Calculated properties

crystal  symmetry  case  theory  remark  result
CH3CH(CH3)OH(ads) → CH3C(CH3)OH(ads) + H(ads) on Ru(0001) with 0.6 nm⁻² of preadsorbed para-cymene  -  1.59 nm² cell, cymene: p-cymene  harmonic transition-state theory on rev-vdW-DF2  this method missed its lab check on clean surfaces' barriers; may be too fast, as any rise to the separated fragments isn't counted  log10 of the forward rate constant in s⁻¹ at 200 °C 4.8; log10 of the forward rate constant in s⁻¹ at 300 °C 6.1; log10 of the forward rate constant in s⁻¹ at 400 °C 7.0
clean 2×1-reconstructed Si(001) surface  -  band of the antisymmetric Ge-H stretch of GeH2 bonded to Ge (one mode per cell) at the reacting site after the step Ge2H6(g) → Ge2H5* + H* (at neighbouring atoms of two dimers in one row (bare Si and bare Ge)), slab model with a cell area of 2.4 nm²  r²SCAN+rVV10  not checked against measurements; the product may have lower forms  infrared intensity I_⊥ (per cell, field perpendicular to the surface plane) 0.4 km/mol
α-cristobalite SiO2(101) with 4.9 single silanols per nm²  -  band of the Hf-O stretch of OH bonded to Hf (the lower in wavenumber of 2 such; one mode per cell) at the reacting site after the step O-HfCl2(OH)* + H2O → O-HfCl(OH)2* + HCl (earlier: HfCl4 binds at O-H and loses Cl as HCl, then H2O replaces the grafted group's Cl with OH, releasing HCl), 1.6 nm² cell  DFT-PBEsol  the product may have lower forms  average bond length for the stretching mode 2.017 Å
β-Si3N4(0001) with surface densities of 6.0 nm⁻² for NH2 and 6.0 nm⁻² for NH  -  band of the Si-N stretch of NH2 bonded to Ru and Si (one mode per cell) at the reacting site after the step Ru(chd)(CO)3 → Ru(chd)(CO)2* + CO (chd = 1,3-cyclohexadiene), slab model with a cell area of 1.5 nm²  r²SCAN+rVV10  the product may have lower forms  average bond length for the stretching mode 1.776 Å; k_∥ (Cartesian, interatomic, along the bond) 14.8 eV/Å²; assigned motion's contribution to the vibrational band 80 %
TiC  Fm-3m  Pd migration by the interstitial mechanism  RPBE on r²SCAN geometries  not checked against measurements  activation energy for migration in three dimensions 2.92 eV; highest saddle-point energy along the Pd diffusion path relative to bulk Pd 9.09 eV; true interstitial energy above the ground-state configuration on a host lattice site 2.72 eV; migration barrier for purely interstitial diffusion, without occupying a host lattice site 0.57 eV
thermal ALD of MoSi2 on Si-terminated hexagonal MoSi2(10-11) from MoOCl4, then SiH4, then H2  -  doses: 10 Pa for 2 s then 100 Pa for 10 s then 100 Pa for 10 s, with 5 s purges  a mean-field microkinetic model on r²SCAN+rVV10//rev-vdW-DF2 (worse than guessing on published processes)  this model missed its lab check; some by-products' volatility is assumed; saturation is unsure, as dense layers rebuild the surface; no growth of MoSi2, with solid SiO2 favoured; that may be false, as this functional puts deposition too far uphill; the amount may depend on the film's assumed reach  net GPC (Mo, 300 °C) -0.030 atoms/nm²; net GPC (Si, 300 °C) -0.061 atoms/nm²
Al8Mo3  #12  interstitial N adjacent to a vacancy on the Mo sublattice (N_i–V_Mo), Mo vacancy at the 4i site, β = 101°  PBEsol + defect scattering theory  not checked against measurements; only the initial slope, as a whole at.% may add far less; may not be converged with the cell's size; may not be converged with the k-points  average residual resistivity per at.% over crystal directions, dilute limit 4030 μΩ cm per at.%
crystalline MnSn(CO)5Cl3  -  molecular solid, space group: P21/c, formula units per primitive cell: 8  rev-vdW-DF2  -  mean bond length ⟨d(Sn–Cl)⟩ 2.369 Å; mean bond length ⟨d(Mn–C)⟩ 1.846 Å; mean bond length ⟨d(Mn–Sn)⟩ 2.595 Å; shortest intermolecular chlorine–chlorine contact distance 3.43 Å; intermolecular d_min(Cl···C) 3.40 Å; intermolecular d_min(O···C) 3.25 Å
(La, W) co-doped monoclinic Hf0.5Zr0.5O2 (P21/c) with 6.25% La and 3.12% W on the cation sites  -  fully relaxed, single Zr15Hf14La2WO64 SQS  DFT (LDA)  not checked against measurements  average ion-clamped dielectric constant ε_∞ 5.23
germanium monovacancy near the interface of GeO2 with the (001) face of germanium  -  0.9 Å into the Ge from interface 1, at a site bonded to 2 Ge + 2 O  hybrid DFT (HSE06)  one site in one model; one charge is only metastable; includes a wider rearrangement of the stack; not converged with the cell's size; this method missed its lab check; includes rebonding  ε_vert(-3→-2) − E_V(Ge) 0.72 eV; E_relax after vertical transition (-3 → -2) 0.20 eV; configuration coordinate displacement ΔQ for the -2/-3 transition 16.3 amu^½ Å
4H-SiC  -  Mg dopant on a Si site adjacent to interstitial F (Mg_Si–F_i), Si(h) site, total magnetization 1 μ_B (q = -2) and 0 μ_B (q = -3)  DD-r²SCAN  one charge is never the lowest (negative U); the pair isn't bound at some charges; from an extrapolated curve; such barriers missed their lab check, and real ones can be far lower  height of the crossing point above the initial-state minimum in the configuration coordinate diagram, hole capture at q = -3 1.86 eV
gas-phase protolysis Ti(N(CH3)2)3Cp + CH3OH → Ti(N(CH3)2)2(CH3O)Cp + HN(CH3)2  -  -  ωB97M-V//ωB97X-D3(BJ)  -  Eckart κ(T) for the highest transition state at T = 100 °C 1.3; Eckart κ(T) for the highest transition state at T = 200 °C 1.2; Eckart κ(T) for the highest transition state at T = 300 °C 1.1; Eckart κ(T) for the highest transition state at T = 400 °C 1.1
thermal ALD of CoSi2 on Si-terminated CoSi2(111) using Co(CH2CHCH2)(CO)3 and then SiH2Cl2  -  doses: 10 Pa for 2 s then 100 Pa for 10 s, with 5 s purges  a mean-field microkinetic model on rev-vdW-DF2 (worse than guessing on published processes)  this model missed its lab check; growth from the precursor alone may be false; the model has no sink for the precursor's carbon, so any that stays limits growth; saturation is unsure, as dense layers rebuild the surface; unlimited, CVD-like growth from an endless supply of gas, off the film's composition, with solid C favoured  net GPC (Co, 300 °C) 2.7 atoms/nm²; net GPC (Si, 300 °C) 1.4 atoms/nm²
the aqueous cleavage of the Si-O bond of Si(OH)3-OGe(OH)3 (a cluster model of SiGe's oxide) by H3PO4 with H3O⁺  -  3 further explicit waters, etchant at 1 mol/L, its parts already together, an alternative to the lowest path found, associative path  ωB97M-V/SMD//B3LYP-D4  this method missed its lab check  Gibbs free energy barrier at 25 °C (largest rise from the reactants or any preceding minimum) 63.5 kJ/mol
gaseous BMe2(SiMe3)  -  name: dimethyl(trimethylsilyl)borane  ωB97M-V without VV10//ωB97X-D3(BJ)  not checked against measurements  static isotropic electronic polarizability α_iso 15.8 Å^3
amorphous InGaO_x (In/Ga = 2/1)  -  O atom (of a hydroxyl; neighbours In at 2.18 Å (which has 4 O), In at 2.23 Å (6 O), In at 2.32 Å (7 O); H at 0.980 Å; 0.98 Å from the defect) at interstitial H (charge -1; as a hydroxyl; nearest metals In at 2.6 Å, In at 2.8 Å, In at 2.8 Å, In at 2.8 Å and Ga at 2.8 Å)  LAK on r²SCAN geometries  such values missed their lab check; a learned potential made the glass; metals trap two of the electrons, and in HSE06 such forms are almost never as stable as charge +1; includes a lasting rearrangement of the glass  NQCC C_Q for ¹⁷O -6.18 MHz; quadrupolar asymmetry parameter η_Q 0.56
amorphous In-Ga-Zn oxide (In:Ga:Zn = 5:1:3)  -  O atom (bonded to 1 In and 2 Zn at 1.90 to 2.00 Å), defect-free, quenched sample 6  LAK on r²SCAN geometries  such values missed their lab check; a learned potential made the glass  NQCC C_Q for ¹⁷O 3.79 MHz
hydroxylated (-111) face of monoclinic-phase HfO2 bearing 2.3 terminal and 2.3 bridging OH groups per square nanometer  -  surface O atom (bonded to H and Hf, and to Al of the adsorbate; donating an H bond to O; level with the adsorbate-free surface's top heavy atom) beside intact adsorbed Al(NMe2)3, areal coverage of 0.76 per square nanometer  PBEsol ΔSCF on r²SCAN+rVV10 geometries  its lab check passed, but had no case like this  O 1s binding energy (referenced to the vacuum level of the adsorbate-free surface, calibrated to one measured line) 537.01 eV; O 1s CLS relative to the substrate component 1.67 eV
TiN(111), with a full layer of NH in the places of the next N  -  O atom (in HO2; bonded to O, and to Ti of the surface) of reacted O3 (split into HO2 (with H from the slab, on Ti) and O (on Ti)), coverage 1.08 per nm²  r²SCAN ΔSCF on r²SCAN+rVV10 geometries  its lab check passed, but had no case like this; an idealized termination; other products may be lower  BE(O 1s) relative to the Fermi edge with single-line experimental calibration 530.98 eV
H2O2/HF-mediated oxidation of the Si-Si bond of SiH(OSiH3)(SiH3)-SiH3 (cluster model for native silicon oxide) in water  -  3 additional explicit water molecules, 1 M preassociated etchant, stepwise oxidation  ωB97M-V/SMD//B3LYP-D4  this method missed its lab check  ΔG_RC relative to isolated reactants (T = 25 °C) 27.9 kJ/mol; relative Gibbs energy of the intermediate adduct (25 °C, separated reactants taken as zero) 74.6 kJ/mol; relative Gibbs energy of TS2 at 25 °C (forming Si–O, breaking Si–Si and O–O, 2 H transfers, separated reactants = 0) 107.4 kJ/mol; Gibbs energy ΔG of the post-reactive complex relative to the reactants at infinite separation (25 °C) -504.0 kJ/mol
2H-AlN  -  C dopant on a N site adjacent to a Si dopant on an Al site (CN–SiAl), charge +1, spin 1/2, about Cs symmetry, nucleus: Al with 3 N at 1.86 to 1.87 Å and 1 C at 2.11 Å, 2.11 Å from the atom with the most spin  r²SCAN on HSE06 geometries  the isotropic part lacks core polarization  a_iso(²⁷Al) 18.8 MHz; ²⁷Al anisotropic hyperfine constant b (A∥ = a + 2b) 14.7 MHz
amorphous InZnO_x (In/Zn = 1/5)  -  O atom (bonded to 1 In and 3 Zn; 3.49 Å from the defect) at interstitial H (charge -1; as a hydroxyl; nearest metals Zn at 2.4 Å, Zn at 2.4 Å, Zn at 2.7 Å, Zn at 2.7 Å and Zn at 3.0 Å)  LAK on r²SCAN geometries  such values missed their lab check; a learned potential made the glass; it may ionize in a larger cell; metals trap two of the electrons, and in HSE06 such forms are almost never as stable as charge +1; includes a lasting rearrangement of the glass  NQCC C_Q for ¹⁷O -2.40 MHz
surface reaction RhF6(ads) + Si(ads) → RhF5(ads) + SiF(ads) on Rh(111) bearing 9.9 preadsorbed Si per nm²  -  periodic surface cell of 1.01 square nanometres  harmonic transition-state theory on r²SCAN+rVV10//rev-vdW-DF2  the same calculation in rev-vdW-DF2 missed its lab check on clean surfaces' barriers; an adsorbed state may be short-lived; it may split as it lands; the surface itself rearranges; only an estimate, as no saddle converged; the slab's lower magnetic state isn't used; may be too fast, as any rise to the separated fragments isn't counted  log10 of the forward rate constant in s⁻¹ at 200 °C, per site at unit coverages 6.7; log10 of the forward rate constant in s⁻¹ at 300 °C, per site at unit coverages 7.8; log10 of the forward rate constant in s⁻¹ at 400 °C, per site at unit coverages 8.5
HfSiO4  #141  Ti dopant on a Hf site adjacent to a vacancy on the O sublattice (TiHf–VO), charge -2, spin 1, about Cs symmetry, nucleus: Ti with 6 O at 2.21 to 2.55 Å, part of the defect and with the most spin  hybrid DFT (HSE06)  not checked against measurements  ⁴⁷Ti QCC -18.6 MHz; electric field gradient asymmetry parameter 0.82
monoclinic (P21/c) ZrO2 with Y on 9.38% of the cation sites and V on 9.38% of the cation sites  -  stress-free, one quasi-random Zr26Y3V3O64 cell  DFT-PBEsol  not checked against measurements; the polar phase is strongly distorted  relative energy with respect to the ferroelectric Pca2_1 phase -22.4 meV per formula unit
Y-substituted Pbca HfO2 (antipolar orthorhombic), Y/(all cations) = 6.25%, compensating O vacancy site fraction = 1.56%  -  lattice-matched to the polar phase's (001) plane under +1% biaxial strain, own minimum-energy orientation, cation disorder from a single Hf30Y2O63 SQS  HSE06 on r²SCAN+rVV10 geometries  not checked against measurements  calculated band-gap energy (counting any defect levels) 5.5 eV
S diffusion along the coincidence interface of Ir(111) with bcc Ta(110)  -  near-coincidence match 6:5, rotated through 19.5°, Ta layer strained in plane by 0.8% and -1.3%  DFT (r2SCAN)  this method missed its lab check; an idealized interface; metastable, as the host can rebuild around the defect; the defect probably lies lower away from the interface  S interstitial(cy) energy relative to the S ground-state configuration there 0.00 eV
amorphous InZnO_x (In/Zn = 1/3)  -  O atom (bonded to 4 Zn; 3.05 Å from the defect) at an O vacancy (charge 0; the missing O was bonded to 1 In and 3 Zn; nearest metals Zn at 1.5 Å, Zn at 1.5 Å, In at 2.1 Å, Zn at 2.5 Å and Zn at 3.0 Å)  DFT (r2SCAN)  not checked against measurements; a learned potential made the glass; it may ionize in a larger cell; with the core hole its sign may differ  initial-state oxygen 1s core-electron binding energy minus its mean value in the film without defects 0.46 eV; change in the atom's initial-state O 1s binding energy on introducing the defect -0.04 eV
Mo((CH3)3CN)2(N(CH3)2)2 adsorbed on Mo(321) precovered with 3.0 N(CH3)2 per nm²  -  periodic surface cell of 1.67 square nanometres  rev-vdW-DF2  this method missed its lab check on clean surfaces; the program warned about an electronic state; an adsorbed state may be short-lived; it binds differently on the clean surface  adsorption energy relative to that on the clean surface (positive = destabilized) 4.01 eV
zinc-blende GaSb  F-43m  Cr on Ga's site, in its lowest form at each charge  hybrid DFT (HSE06)  a charge isn't stable at this strain; not checked against measurements  defect level (0/-1) above E_v with +2% biaxial strain in the (001) plane, in the energetically preferred orientation -0.004 eV
amorphous Al2O3 surface with an OH density of 7.2 nm⁻²  -  reaction O-H* + WF6 → O-WF5* + HF (first ligand exchange), 1.11 nm² simulation cell  transition-state theory on rev-vdW-DF2//r²SCAN+rVV10  r2SCAN+rVV10 missed its lab check on barriers; one patch of a glass that a learned potential made; other bonds change too; the products lie above the transition state  log10 of the surface reaction rate constant in s⁻¹, starting from the adsorbed state, at 100 °C 8.6; log10 of the surface reaction rate constant in s⁻¹, starting from the adsorbed state, at 200 °C 9.4; log10 of the surface reaction rate constant in s⁻¹, starting from the adsorbed state, at 300 °C 9.8; log10 of the surface reaction rate constant in s⁻¹, starting from the adsorbed state, at 400 °C 10.2
amorphous indium gallium zinc oxide (In:Ga:Zn = 1:2:1 in atomic ratio) with interstitial chlorine  -  site mean  HSE06 (relaxed in HSE06) + transition-state theory with r²SCAN prefactors  a learned potential made the glass; not checked against measurements; a lower hop is often missed; one hop doesn't show how mobile it is  decimal logarithm of the per-second rate for Cl hopping to another site over the lowest barrier, charge -1, at 100 °C -4.9; decimal logarithm of the per-second rate for Cl hopping to another site over the lowest barrier, charge -1, at 250 °C 0.1; decimal logarithm of the per-second rate for Cl hopping to another site over the lowest barrier, charge -1, at 400 °C 2.9